First-principles data

Crystal & System & Method & Remark & Result \\
\hline
amorphous HfO2 bearing 6.7 fluorine atoms per square nanometer & reaction F* + HfCl4 → Cl* + HfFCl3 at a full inhibitor layer of aniline (bound by aniline → aniline*; 3.3 per nm²), 1.19 nm² of surface per supercell & r2SCAN+rVV10 & not checked against measurements; one patch of a glass that a learned potential made; the slab has a lower form & ΔE_rxn (separated reactants → adsorbed products) -0.62 eV; reaction energy including product desorption, relative to the separated reactants -0.01 eV \\
clean (110) facet of W & reaction HfCl4 → HfCl3* + Cl* at a full inhibitor layer of butanethiol (bound by BuSH → C4H9S* + ½ H2; 6.1 per nm²), less one molecule per cell,, 1.48 nm² of surface per supercell & r2SCAN+rVV10 & not checked against measurements; the inhibitors move aside, over an unknown barrier; the reference layer relaxed to a lower form & ΔE_rxn (separated reactants → adsorbed products) -0.96 eV \\
clean TiN (100) facet & reaction MoO2Cl2 → MoO2Cl* + Cl* at a full inhibitor layer of octylphosphonic acid (bound by OctPO3H2 → PC8H18O3* + ½ H2; 5.0 per nm²), 1.78 nm² of surface per supercell & rev-vdW-DF2//r2SCAN+rVV10 & not checked against measurements & ΔE_rxn (separated reactants → adsorbed products) 0.54 eV \\
clean (111) facet of Cu & reaction Ta(NtBu)(NMe2)3 → C10H26N4Ta* + H* (by C-H scission; Ta(NtBu)(NMe2)3 = (tert-butylimido)tris(dimethylamido)tantalum), 1.48 nm² of surface per supercell & optB88-vdW//r2SCAN+rVV10 & not checked against measurements & energy of the adsorbed products relative to the separated reactants, with surface annealing -0.92 eV \\
clean (0001) facet of Ru & reaction Rh(acac)3 → Rh(acac)2* + acac* (Rh(acac)3 = tris(acetylacetonato)rhodium), 1.57 nm² of surface per supercell & RPBE//r2SCAN+rVV10 & not checked against measurements & ΔE_rxn (separated reactants → adsorbed products) 0.80 eV \\
a-SiO2 (4.1 OH/nm²) & reaction [C2H3O2]* + MoCp2H2 → H* + [C2H3O2]MoH(C5H5)2 (MoCp2H2 = bis(cyclopentadienyl)dihydridomolybdenum) at a full inhibitor layer of acetic acid (bound by AcOH + OH* → C2H3O2* + H2O; 3.4 per nm²), less one molecule per cell,, 1.45 nm² of surface per supercell & HSE06-D3(BJ)//r2SCAN+rVV10 & not checked against measurements; a structure isn't fully relaxed; one patch of a glass that a learned potential made; the slab has a lower form & ΔE_rxn (separated reactants → adsorbed products) 0.28 eV \\